Calculated properties

vapor-phase abstraction reaction of Ta(CH3)3Cl2 with chlorine atoms producing Ta(CH2)(CH3)2Cl2 and HCl by transition-state theory with Eckart tunneling on PW6B95-D3(BJ)//ωB97X-D3(BJ) (remark: not checked against measurements; overstated, as the saddle lies below the reactants) => log10 k_HPL at 100 °C (k in cm³/molecule/s) -9.5, log10 k_HPL at 200 °C (k in cm³/molecule/s) -9.5, log10 k_HPL at 300 °C (k in cm³/molecule/s) -9.7, log10 k_HPL at 400 °C (k in cm³/molecule/s) -9.9
reaction AlI3* → AlI2* + I* on Al-terminated γ-TiAl(110) precovered with 8.8 CH3 per nm², periodic surface cell of 1.37 square nanometres by RPBE//rev-vdW-DF2 (remark: the surface itself rearranges; an adsorbed state may be short-lived; it may split as it lands; the layer has a lower arrangement that the search missed; the barrier may be too high, as the path starts above the reactants' lowest state; the saddle has no imaginary mode on a rigid slab; the search may have missed a lower arrangement of the layer; may include a further rebuilding of the surface; the layer is metastable; the reactant is unbound in this method, so this means little) => barrier height from the adsorbed reactant to the transition state 1.17 eV
bare Al(111) surface, reaction OMe* → O* + CH3* (ligand's decomposition on a metal; following MeOH → OMe* + H), 1.10 nm² simulation cell by RPBE//r2SCAN+rVV10 (remark: not checked against measurements) => reaction energy -1.78 eV
hydrogen-passivated (2×1) reconstruction of the germanium (001) surface, outside the reaction site, reaction Si2H5* + H* → SiH2* + SiH4(g) (elimination from an adsorbed fragment; the group's SiH3 leaves with the other site's H, and its Si atom bonds to that site) at neighbouring atoms of two dimers in one row (Ge-Si2H5 and Ge-H), 2.56 nm² simulation cell by HSE06-D3(BJ)//r2SCAN+rVV10 with a CCSD(T) cluster correction (remark: not checked against measurements) => reaction energy to the separated products 1.11 eV, reaction energy with products still adsorbed 0.88 eV, energy needed to release the adsorbed product into the gas phase 0.23 eV
amorphous InGaZnO4 with a surface OH density of 6.9 nm⁻², band of the bend of OH bonded to two Zn (the lower in wavenumber of 2 such; one mode per cell) at the reacting site after the step O-H* + MoO2Cl2 → O-MoO2Cl* + HCl, slab model with a cell area of 1.2 nm² by rev-vdW-DF2 (remark: not checked against measurements; one small patch, and a learned potential made the glass; the product may have lower forms) => per-cell infrared absorption intensity for light polarized normal to the surface 0.0 km/mol
hydroxylated wurtzite ZnO(0001) (5.6 bridging OH/nm²), C atom (in C7H19N2Sn; bonded to 3 H and N; one of 4 alike) of the adsorbed product of the step O-H* + Sn(iPr)(NMe2)3 → O-Sn(iPr)(NMe2)2* + HNMe2, coverage 0.92 × 10¹⁴ cm⁻² by r2SCAN ΔSCF on r2SCAN+rVV10 geometries (remark: its lab check passed, but had no case like this; the slab has an unscreened polarization field; the slab's own field lowers the top's lines by roughly 0.2 eV against the substrate's; the product may have lower forms) => C 1s core-level binding energy (CLBE, from the surface's pre-adsorption vacuum level, aligned to one measured peak) 288.91 eV
amorphous SiO2 surface bearing 1.4 free OH groups per square nanometer, etch step (*O)2Si(OH)2 + H2O(g) → (*O)Si(OH)3 + *OH (H2O breaking the Si-O back bond; once the site has reacted with 1 H2O), reacting Si initially has O nearest neighbors at 1.61, 1.62, 1.63 and 1.63 Å and loses its bond to the one at 1.63 Å, 1.45 nm² cell by HSE06-D3(BJ)//r2SCAN+rVV10 with a ωB97M-V cluster correction (remark: not checked against measurements; one patch of a glass that a learned potential made; one site of one small amorphous model; the surface is metastable, as it has a lower form) => initial-state adsorption energy Ead (negative for binding) -0.59 eV, relative energy of the product (separated reactants = 0) -0.19 eV
cubic copper (space group Fm-3m), 15-atom copper nanoislands of triangular shape supported on the (111)-oriented surface, one enclosed by square-microfacet (A) steps and the other by triangular-microfacet (B) steps, both one atom high on bulk lattice sites, without reconstruction, 6×6 slab supercell by DFT-PBEsol (remark: not checked against measurements; includes the corners and the periodic images) => excess energy of the island bounded by A steps over that bounded by B steps 108 meV, island energy difference ΔE (A-type minus B-type steps) normalized by the perimeter in atomic spacings 6.6 meV
vapor-phase conversion of GeCl3CH3 and Al(CH3)3 into GeCl2(CH3)2 and Al(CH3)2Cl by exchange of ligands by r2SCAN-D4//ωB97X-D3(BJ) (remark: not checked against measurements) => ΔH‡(298 K) relative to separated reactants on the singlet surface 43.8 kJ/mol
HfSiO4 (space group I41/amd), F on O's site next to Y on Hf's site, charge +1, spin 1/2, about Cs symmetry, nucleus: Y with 7 O at 2.16 to 2.45 Å and 1 F at 2.30 Å, part of the defect, 2.45 Å from the atom with the most spin by r2SCAN on HSE06 geometries (remark: the isotropic part lacks core polarization) => A_iso(⁸⁹Y) 2.46 MHz, ⁸⁹Y uniaxial hyperfine constant (A∥ − a_iso)/2 0.12 MHz
a-HfAl2O5, reaction Hf-O + NH3 → Hf-NH2 + H-O of one molecule with one Hf-O bond, at one 3.89 Å bond picked for a low transition state, with the attacked Hf bonded to 6 O, and the leaving O to 1 Al and 2 Hf at angles of 64°, 67° and 134° to the bond, in the product by r2SCAN+rVV10 (remark: a learned potential made the glass; other bonds change too; the attacked bond doesn't fully break) => partial charge of the attacked hafnium from Bader analysis 2.62 e, QTAIM charge of the leaving O atom -1.43 e, Bader charge of the nitrogen from the molecule -1.45 e, QTAIM charge of the transferred H atom 0.62 e
all-amorphous Al2O3-on-InGaZn4O7 stack, Al atom (bonded to 3 O at 1.76 to 1.78 Å and 1 N at 1.89 Å; bonded to the added N; 5.2 Å into the amorphous Al2O3 from the interface) at an O vacancy with added N (charge +1; 5.3 Å into the amorphous Al2O3 from the interface) in a stack by PBEsol ΔSCF on HSE06 geometries (remark: atoms' shifts narrowly missed their lab check; one small model of the interface; the frozen core made Al's shifts 12% off in test molecules) => core-level shift (CLS) of Al 2p from its mean binding energy inside the pristine (defect-free) amorphous Al2O3 0.30 eV, initial-state (IS) core-level shift ΔEIS of Al 2p, with the mean binding energy inside the defect-free amorphous Al2O3 taken as zero 0.37 eV, final-state contribution to the Al 2p core-level shift relative to the mean line inside defect-free amorphous Al2O3 -0.07 eV